Calculations on a substitutional copper impurity at the hafnium site in hafnium silicate [I4₁/amd, tetragonal] (most favourable atomic arrangement for each defect charge) with HSE06 hybrid DFT (remark: the supercell may bias an open shell's anisotropy; not checked against measurements) yield a change in formation energy at a hydrostatic volume change of -1.5% (charge -1, Fermi level at the valence band top) of -48 meV, a change in formation energy at a hydrostatic volume change of +1.5% (charge -1, Fermi level at the valence band top) of 23 meV, a change in formation energy at -2% biaxial strain in the (001) plane (charge -1, Fermi level at the valence band top) of -327 meV, a change in formation energy at +2% biaxial strain in the (001) plane (charge -1, Fermi level at the valence band top) of 150 meV, a change in formation energy at -1% strain under uniaxial stress along [100] in the most favourable orientation (charge -1, Fermi level at the valence band top) of -76 meV and a change in formation energy at +1% strain under uniaxial stress along [100] in the most favourable orientation (charge -1, Fermi level at the valence band top) of 28 meV.
Calculations on an ordered alloy with Sn on 1 of 2 Ge sites in Ge [Fd-3m] (neutral GeSn cell of symmetry F-43m) with RPBE yield a mean lattice constant a (of the host's cell) of 6.282 Å.
With HSE06 hybrid DFT, we obtain for the oxygen–oxygen complex (Oᵢ–Oᵢ) in monoclinic hafnium oxide [P2₁/c, monoclinic] (charge +1, spin 1/2, about C1 symmetry, nucleus: O with 3 Hf at 2.07 to 2.13 Å and 1 O at 2.20 Å, 2.2 Å from the atom with the most spin) an isotropic ¹⁷O hyperfine coupling a of -33.1 MHz, an axial ¹⁷O hyperfine coupling b (A∥ = a + 2b) of -30.5 MHz, a quadrupole coupling eQVzz/h of ¹⁷O of -1.68 MHz, a field-gradient asymmetry η of 0.74, a net spin on the atom (in its Voronoi cell) of 0.177 electrons and a net s spin on the atom (in its PAW sphere) of 0.005 electrons.
With r2SCAN+SOC, we obtain for intermetallic LiIrIn₂ [Fm3̄m, cubic] (crystal structure from r2SCAN) a ballistic conductance per area (across the (001) plane) of 0.735 ×10¹⁵ S/m², a ballistic conductance per area (across the (110) plane) of 0.730 ×10¹⁵ S/m² and a ballistic conductance per area (across the (111) plane) of 0.746 ×10¹⁵ S/m².